Task: estimate the DFT-PBE result for FeB-type LaSi(0 1 0) surface (No. 62) (8.0 Å slab).
Answer: specific surface energy 0.9 J m-2

Task: estimate the DFT-r2SCAN result for hcp Cu(0001) surface (12.3 Å slab) (remark: doubtful: it includes the strain energy of another functional's geometry).
Answer: specific surface energy 1.5 J m-2
When Cu (Fm-3m) is measured, the mean surface energy is 1.78 J/m².

Task: estimate the r²SCAN+SOC result for PaPt$_{3}$(0001) surface (No. 194) (5.0 Å slab) (remark: doubtful: it includes the strain energy of another functional's geometry).
Answer: specific surface energy 1.4 J m-2

Q: What does SevenNet-l3i5 (machine-learned potential) give for the (110) surface of AlN (F-43m) (7.8 Å film)?
A: The specific surface energy is 2.2 J m-2.

Q: What does DFT-PBEsol give for Ag$_{2}$CO$_{3}$(0 0 1) surface (No. 11) (9.8 Å slab)?
A: The specific surface energy is 0.3 J m-2.

Q: What does MACE-MPA-0 (machine-learned potential) give for GeSiO$_{4}$(0 0 1) surface (No. 14) (9.4 Å slab)?
A: The specific surface energy is 1.5 J m-2.

Q: What does SevenNet-0 (machine-learned potential) give for InAlO$_{3}$(0 1 0) surface (No. 9) (12.3 Å slab)?
A: The specific surface energy is 1.1 J m-2.

Q: What does DFT-r2SCAN give for IrNiCuAl$_{3}$(1 1 0) surface (No. 99) (4.2 Å slab) (remark: doubtful: it includes the strain energy of another functional's geometry)?
A: The specific surface energy is 1.8 J m-2.

Task: estimate the DFT-r2SCAN result for NiAs-type VP(10$\bar{1}$0) surface (5.3 Å slab) (remark: doubtful: it includes the strain energy of another functional's geometry).
Answer: specific surface energy 1.7 J m-2

Q: What does DFT (LDA) give for ScVGe$_{4}$(1 1 0) surface (No. 22) (4.3 Å slab) (remark: doubtful: it includes the strain energy of another functional's geometry)?
A: The specific surface energy is 1.2 J m-2.

Q: What does DFT-PBE give for TaMo$_{2}$(1 1 0) surface (No. 69) (6.6 Å slab)?
A: The specific surface energy is 3.1 J m-2.

Task: estimate the PBE+D3(BJ) result for In$_{2}$PAs(11$\bar{2}$0) surface (No. 156) (10.7 Å slab) (remark: doubtful: it includes the strain energy of another functional's geometry).
Answer: specific surface energy 0.6 J m-2

Task: estimate the DFT-PBEsol result for the (100) surface of RuO2 (P42/mnm) (11.2 Å film).
Answer: specific surface energy 1.7 J m-2

Task: estimate the DFT-r2SCAN result for Ti$_{2}$HfCN$_{2}$(0 1 0) surface (No. 44) (6.5 Å slab).
Answer: specific surface energy 1.6 J m-2

Task: estimate the PW91 result for the (11-20) surface of TiAs (P63/mmc) (5.5 Å film) (remark: doubtful: it includes the strain energy of another functional's geometry).
Answer: specific surface energy 1.4 J m-2

Q: What does DFT-PBE give for HfNF(0 0 1) surface (No. 2) (15.9 Å slab)?
A: The specific surface energy is 1.2 J m-2.